MnFe5Sn2 (Amm2) by OFR2 -> net magnetization 1.67 μ_B/atom
scandium monotelluride (P6₃/mmc), (11-20) facet, 8.1 Å film by PBEsol -> density of states within about 0.4 eV of the Fermi energy 0.907 states/eV per atom
CdTa₅Se₁₂ (P31m), far pair by rVV10 -> lattice parameter a 6.228 Å, c-axis lattice parameter 25.84 Å, minimum distance between the two cadmium atoms 10.27 Å
Zn₃Zr₄Hf (P4/mmm), Nb replacing Zr (NbZr) (next to 4 Hf, 4 Zn and 4 Zr), 1 in 16 by r2SCAN -> substitution energy 0.56 eV